Simulation summary

Task: estimate the r2SCAN+SOC result for Ni2PtAg3Bi6 (R-3) (+1% biaxial strain in the (0001) plane, other dimensions held).
Answer: N(E) within ~0.4 eV of E_F 0.393 states/eV per atom, strain energy per atom 2.484 meV atom⁻¹ and mean in-plane stress σ_∥ (positive = tensile) 1.630 GPa

Q: What does HSEsol give for trigonal chromium hafnium arsenide CrHfAs2 (P-3m1) (-2% biaxial strain in the (0001) plane)?
A: The N(E) within ~0.4 eV of E_F is 0.301 states/eV per atom, the maximum spin magnetic moment on a single atom is 3.256 μB, the strain energy per atom is 8.857 meV atom⁻¹ and the mean in-plane stress σ_∥ (positive = tensile) is -4.043 GPa.

Task: estimate the MS2 result for orthorhombic Ag2PbSTe2 (Cmc21).
Answer: N(E) within ~0.4 eV of E_F 0.514 states/eV per atom

Q: What does HSE06 hybrid DFT give for monoclinic rhodium platinum copper telluride RhPtCu2Te8 (C2/m)?
A: The N(E) within ~0.4 eV of E_F is 0.313 states/eV per atom and the maximum phonon frequency at Γ (simulation cell) is 217.9 cm-1.

Task: estimate the SCAN+rVV10 result for Hf4ZrS9Te (P3m1) (+3% uniaxial strain along [11-20]).
Answer: N(E) within ~0.4 eV of E_F 0.191 states/eV per atom

Task: estimate the r2SCAN+rVV10 result for monoclinic Ba4CuAu intermetallic (P2/m).
Answer: N(E) within ~0.4 eV of E_F 0.882 states/eV per atom

Task: estimate the DFT-LDA result for monoclinic lanthanum palladium platinum silicide La4PdPtSi6 (C2).
Answer: N(E) within ~0.4 eV of E_F 0.513 states/eV per atom

Q: What does DFT-LDA give for orthorhombic CrFe2Pd2 intermetallic (Fmmm) (remark: doubtful)?
A: The N(E) within ~0.4 eV of E_F is 1.250 states/eV per atom, the spin polarisation in the vicinity of the Fermi level is -9.41 % and the maximum spin magnetic moment on a single atom is 1.723 μB.

Q: What does DFT-LDA give for monoclinic CaLaCoCu intermetallic (C2)?
A: The N(E) within ~0.4 eV of E_F is 0.793 states/eV per atom.

Q: What does rev-vdW-DF2 give for hexagonal tungsten hafnium molybdenum sulfide WHfMo2S8 (P-6m2) (on the lattice of WTiMo2S8)?
A: The N(E) within ~0.4 eV of E_F is 0.105 states/eV per atom.

Task: estimate the GAM result for orthorhombic Pt3Au6ZnHg2 intermetallic (Cmm2).
Answer: N(E) within ~0.4 eV of E_F 0.330 states/eV per atom

Task: estimate the DFT-LDA result for orthorhombic nickel cobalt germanide NiCoGe4 (Cmmm).
Answer: N(E) within ~0.4 eV of E_F 0.411 states/eV per atom

Task: estimate the DFT (PBEsol) result for tetragonal Al3NiPt4 intermetallic (I4/mmm).
Answer: N(E) within ~0.4 eV of E_F 0.415 states/eV per atom, arithmetic mean of the Voigt and Reuss shear moduli 85.51 GPa, VRH Young's modulus 227.2 GPa, maximum phonon frequency at Γ (simulation cell) 353.8 cm-1, polycrystalline Poisson's ratio ν (Hill average) 0.329 and v_L (polycrystal) 4.917 km/s

Q: What does vdW-DF-C09 give for monoclinic vanadium molybdenum ruthenium nitride V2MoRuN2 (C2)?
A: The N(E) within ~0.4 eV of E_F is 0.660 states/eV per atom.

Task: estimate the r2SCAN+D4 result for tetragonal Cu2SiO4 (I-42d) (+0.8% biaxial strain in the (001) plane).
Answer: N(E) within ~0.4 eV of E_F 0.415 states/eV per atom, spin polarisation in the vicinity of the Fermi level -78.53 %, maximum spin magnetic moment on a single atom 0.703 μB, strain energy per atom 0.331 meV atom⁻¹ and mean in-plane stress σ_∥ (positive = tensile) 0.507 GPa

Task: estimate the r2SCAN+rVV10 result for orthorhombic ZrTi2Co6Sn3 intermetallic (Immm).
Answer: N(E) within ~0.4 eV of E_F 0.256 states/eV per atom, spin polarisation in the vicinity of the Fermi level 63.11 % and maximum spin magnetic moment on a single atom 1.258 μB

Task: estimate the rev-vdW-DF2 result for orthorhombic In7N3As3Sb (Imm2).
Answer: N(E) within ~0.4 eV of E_F 0.167 states/eV per atom

Task: estimate the DFT (PBEsol) result for orthorhombic zirconium ruthenium silicide ZrRuSi (Pnma) (remark: doubtful: the average over energy may be far from the value at the Fermi level itself, and can even change the other way).
Answer: N(E) within ~0.4 eV of E_F 0.543 states/eV per atom

Task: estimate the PBEsol+SOC result for tetragonal WV2 intermetallic (I41/amd).
Answer: N(E) within ~0.4 eV of E_F 0.709 states/eV per atom

Task: estimate the r2SCAN meta-GGA result for LaHgHfP3 (P21/m) (on the lattice of LaHgHfAs3).
Answer: N(E) within ~0.4 eV of E_F 0.157 states/eV per atom

Task: estimate the HSE06 hybrid DFT result for hexagonal CuS (cupric sulfide) (P63mc).
Answer: N(E) within ~0.4 eV of E_F 0.633 states/eV per atom

Q: What does rVV10 give for tetragonal Ge13C (I-4m2)?
A: The N(E) within ~0.4 eV of E_F is 0.097 states/eV per atom.

Q: What does r2SCAN meta-GGA give for ZrMnCo3Cu (R3m)?
A: The N(E) within ~0.4 eV of E_F is 0.640 states/eV per atom, the spin polarisation in the vicinity of the Fermi level is -43.64 % and the maximum spin magnetic moment on a single atom is 3.276 μB.

Q: What does r2SCAN+SOC give for orthorhombic ordered Hf0.5Ti1.5N (Imma)?
A: The N(E) within ~0.4 eV of E_F is 0.456 states/eV per atom and the mixing enthalpy with respect to P42/mnm Ti2N and P42/mnm Hf2N is 25.68 meV atom⁻¹.